Computed values

Rb3Mn2O8 [R-3m] by HSE06 hybrid DFT -> calculated E_gap 0.17 eV